r2SCAN run on calcium zinc bismuth antimonide CaZnBiSb (I4/mmm, No. 139), -1% isotropic strain within the (100) plane finished: average DOS within approximately ±0.2 eV of the Fermi level = 0.133 states/eV per atom, strain energy per atom = 1.212 meV/atom, mean biaxial stress (tension positive) = -0.703 GPa
LDA run on WMoP2As2 (Cm, No. 8) finished: average DOS within approximately ±0.2 eV of the Fermi level = 0.184 states/eV per atom
PBEsol run on Ta7In (Cmmm), at 3 GPa finished: average DOS within approximately ±0.2 eV of the Fermi level = 0.762 states/eV per atom
r2SCAN run on La4NiPt3Sn2 (Cm), +2% biaxial strain in the (010) plane, other dimensions held finished: average DOS within approximately ±0.2 eV of the Fermi level = 0.663 states/eV per atom, strain energy per atom = 10.96 meV/atom, mean biaxial stress (tension positive) = 3.388 GPa
r2SCAN+rVV10 run on intermetallic VNi5 (C2/m, No. 12) finished: average DOS within approximately ±0.2 eV of the Fermi level = 1.000 states/eV per atom
HSE06 run on platinum copper germanide PtCu6Ge (P-6m2, No. 187) finished: average DOS within approximately ±0.2 eV of the Fermi level = 0.215 states/eV per atom
PBEsol run on intermetallic YNi4Cd (F-43m, No. 216), (001)-plane biaxial strain: +1%, cell clamped out of plane finished: average DOS within approximately ±0.2 eV of the Fermi level = 0.770 states/eV per atom, strain energy per atom = 2.553 meV/atom, mean biaxial stress (tension positive) = 3.206 GPa
SCAN run on intermetallic Sr2Au6In (Fm-3m, No. 225), at p = 2 GPa finished: average DOS within approximately ±0.2 eV of the Fermi level = 0.219 states/eV per atom
optB86b-vdW run on cubic V3Si, +0.75% axial strain in the [111] direction finished: average DOS within approximately ±0.2 eV of the Fermi level = 1.551 states/eV per atom
PBEsol run on Cu3SiTe4 (I-42m, No. 121) finished: average DOS within approximately ±0.2 eV of the Fermi level = 0.454 states/eV per atom
AM05 run on intermetallic AuAgPd2In2 (P3m1, No. 156), +1% isotropic strain within the (0001) plane finished: average DOS within approximately ±0.2 eV of the Fermi level = 0.383 states/eV per atom
r2SCAN-L run on palladium gold telluride Pd2AuTe6 (P-31m, No. 162), (0001)-plane biaxial strain: +2.4%, cell clamped out of plane finished: average DOS within approximately ±0.2 eV of the Fermi level = 0.561 states/eV per atom